With DFT-HSE06, we obtain for Ni_Cu in Rh2CuSi in Fm-3m (1 in 8) (remark: doubtful) a substitution energy of 0.00 eV.
Calculations on Ir_Al in 211 MAX phase Ti2AlC (25% Ir) with DFT-HSE06 yield a density of states within about 0.4 eV of the Fermi energy of 0.332 states/eV per atom.
Calculations on Pb substituting for Zn in wurtzite ZnSe in P63mc (1 in 18) with mBJ yield a computed maximum bandgap in the neighbourhood of the Fermi energy of 1.997 eV and a computed energy separation between the highest filled and lowest empty states of 1.997 eV. In the lab, undoped ZnSe (hexagonal, P63mc) shows a band gap of 2.79 eV.
Calculations on ordered Sn0.5Si0.5O2 in F-43m with DFT-HSE06 (remark: doubtful: the cell isn't fully relaxed) yield a conduction-band effective mass of 0.50 m0.
Calculations on the (101) facet of CaFeC in P4/nmm (12.6 Å film) with HSE12s yield a work function Φ of 3.78 eV.
With r²SCAN+rVV10, we obtain for GeSbTe3 in P21/m an atomic volume of 30.2 Å^3/atom.
With DFT-r2SCAN, we obtain for Vac_Mg (q = 0) (next to 5 Se and 1 Te) in Mg2Pb2Se3Te in P1 (32-atom cell, from the pure elements) a formation energy E_f of 3.31 eV.
With r²SCAN+rVV10, we obtain for In4NAs3 in Amm2 a density of states within about 0.4 eV of the Fermi energy of 0.153 states/eV per atom.
With DFT-PBEsol, we obtain for Li3MnPt4Sn4 in P-43m (remark: not the ground state) a K_0 of 94 GPa.
With DFT-HSE06, we obtain for the (100) surface of Ba2Mg6In in C2/m (5.3 Å film) a density of states within about 0.2 eV of the Fermi energy of 0.708 states/eV per atom.
With HLE17, we obtain for ordered MoS1.5Te0.5 in P-3m1 a computed maximum bandgap in the neighbourhood of the Fermi energy of 0.387 eV and a computed energy separation between the highest filled and lowest empty states of 0.387 eV.
With optB88-vdW, we obtain for the (010) facet of ordered Sc0.2In0.8N in Cm (7.0 Å film) an IP of 4.81 eV.
With DFT-PBEsol, we obtain for the (100) facet of YSc2N3 in P4/nmm (9.8 Å film) a surface energy γ of 2.38 J m-2.
With DFT-PBEsol, we obtain for Ag2Al2STe3 in C2 a conduction-band effective mass of 0.13 m0.
Calculations on NbNi2Al in P4/mmm with MVS yield a density of states within about 0.2 eV of the Fermi energy of 0.682 states/eV per atom and an avg. Fermi velocity v_F of 4.286 10⁵ m/s.
With DFT-PBEsol, we obtain for Vac_N (q = 0) (site 6 of 6) in ScAl2N3 in P3m1 (48-atom cell) (remark: doubtful: the moment doesn't fit the electron count, so bands are partly filled on this k-mesh) a computed maximum bandgap in the neighbourhood of the Fermi energy of 2.198 eV and a computed energy separation between the highest filled and lowest empty states of 0.000 eV.
With DFT-PBEsol, we obtain for Ta_i (q = 0) in Cs2TaF2Br4 in C2/m (36-atom cell, from the pure elements) a formation energy E_f of 3.55 eV.
Calculations on the (110) surface of FeCoNi in P4/mmm (6.9 Å film) with DFT-r2SCAN yield a mean nearest-neighbour distance of 2.434 Å, a film thickness (nucleus to nucleus) of 5.238 Å and a closest atom–atom distance of 2.410 Å.
Calculations on Cr_Mo in Chevrel-phase Mo3S4 (1 in 12) with DFT-r2SCAN yield a computed maximum bandgap in the neighbourhood of the Fermi energy of 0.360 eV and a computed energy separation between the highest filled and lowest empty states of 0.000 eV. In the lab, undoped Mo3S4 (Mo6PbS8 type, R-3) shows a band gap of 0 eV (a metal, no gap).
Calculations on LaTi2AlO6 in Pmc21 with DFT-PBEsol yield a density of states within about 0.4 eV of the Fermi energy of 0.431 states/eV per atom.
With r²SCAN+rVV10, we obtain for Vac_P (q = 0) (site 5 of 6) in GaAl4B3P8 in Cm (32-atom cell) (remark: doubtful: the moment doesn't fit the electron count, so bands are partly filled on this k-mesh) a total spin moment per cell of 0.562 Bohr magnetons and a maximum local spin moment of 0.172 Bohr magnetons.
Calculations on SrPtCuAl5 in Imm2 with DFT-r2SCAN yield a density of states within about 0.4 eV of the Fermi energy of 0.262 states/eV per atom.
With DFT-PBEsol, we obtain for a film with its surfaces parallel to the (110) planes of La4Sc (about 8 Å thick ({100} on the underlying cubic axes), with Lu for the outermost La) a work function Φ of 2.90 eV.
With PET-OMAD-S (machine-learned potential), we obtain for the (101) facet of Ba3Mg2 in P4/mmm (8.4 Å film) a surface energy γ of 0.37 J m-2.